DFT results

[DFT-r2SCAN] Fe18Al20Ge (P2/m, No. 10): D_calc = 5.22 g/cm³, energy relative to competing phases = 66 meV per atom, E_coh = 4.27 eV per atom, Fermi-level density of states = 0.53 per eV per atom
[DFT-r2SCAN] Sr2TaP2 (Pmmn, No. 59): D_calc = 5.53 g/cm³, energy relative to competing phases = 139 meV per atom, E_coh = 4.66 eV per atom, Fermi-level density of states = 0.49 per eV per atom
[DFT-r2SCAN] Co2Ni3In (Cm, No. 8): D_calc = 9.03 g/cm³, energy relative to competing phases = 44 meV per atom, E_coh = 4.35 eV per atom, Fermi-level density of states = 0.54 per eV per atom
[r²SCAN+rVV10] As4Te4 (P21/c, No. 14): D_calc = 5.26 g/cm³, energy relative to competing phases = 69 meV per atom, E_coh = 2.72 eV per atom